1. wurtzite GaN (space group P63mc), Ca_Ga-Si_Ga complex, charge +1, spin 1/2, about C1 symmetry, nucleus: Ga with 4 N at 1.92 to 1.98 Å, 1.98 Å from the atom with the most spin: HSE06 (remark: the isotropic part lacks core polarization) Fermi contact term for ⁶⁹Ga -82.0 MHz, b(⁶⁹Ga) (axial hf term, A∥ = a + 2b) -2.04 MHz